Simulation summary

NaLiO (space group F-43m) by DFT (LDA) (remark: doubtful: the cell and its end members may not have kept one structure) => energy of mixing from Na2O and Li2O in the Fm-3m structure 151.1 meV/atom